Computed values

When SrSb2Te10 (C2221) is calculated with DFT (r2SCAN), the theoretical density is 5.46 g/cm^3, the energy above the lowest-energy combination of other phases is 109 meV atom⁻¹ and the atomisation energy per atom is 2.53 eV atom⁻¹.

When Cs2RbCa2VMo2O12 (Cc) is calculated with DFT (r2SCAN), the theoretical density is 3.99 g/cm^3 and the atomisation energy per atom is 5.41 eV atom⁻¹.